Simulation summary

Calculations on zinc at the Σ5 (210)[001] symmetric tilt grain boundary in fcc copper (solute replacing Cu at 1.7 Å from the GB plane, coverage of 1 atom per 0.86 nm²) with DFT-r2SCAN (remark: this method missed its lab check) yield an energy change on moving the solute from a substitutional site in bulk Cu to the segregation site of -0.08 eV.